Simulation summary

r²SCAN gives tetragonal TiZr2Zn3 (P4/mmm) a lattice constant a of 3.239 Å, a lattice constant c of 9.883 Å, a density of 6.828 g/cm³, a mean distance to the nearest neighbour of 2.787 Å and a mean distance from Ti to its 8 nearest neighbours of 2.710 Å. HSE gives tetragonal Ba2RuRhPb2 (P-4m2) a density of states within about 0.2 eV of the Fermi level of 0.611 states/eV per atom, a shear modulus (Hill average) of 20.25 GPa, a Young's modulus (Hill average) of 50.84 GPa, an elastic constant C11 of 94.50 GPa, an elastic constant C12 of 34.25 GPa and an elastic constant C13 of 17.24 GPa. PET-OMat-S (machine-learned potential) predicts that orthorhombic Ba4Ag3AuAs2P2 (Imm2) has a shear modulus (Hill average) of 28.63 GPa, a Young's modulus (Hill average) of 71.99 GPa, a highest zone-centre vibration of the computed cell of 242.2 cm⁻¹, an energy of mixing from Ba2Ag2AsP and Ba2Au2AsP in the P-6m2 structure of 0.479 meV/atom, a Poisson's ratio (Hill average) of 0.257 and a longitudinal speed of sound in a polycrystal of 3.690 km/s. r²SCAN predicts that orthorhombic La2NiSi3 (Pmm2) (using the Sr2NiSi3 cell parameters) has a density of states within about 0.2 eV of the Fermi level of 0.578 states/eV per atom, a Drude plasma energy (mean over directions) of 3.039 eV and a resistivity times mean free path, ρλ (mean over directions) of 21.72 10⁻¹⁶ Ω m².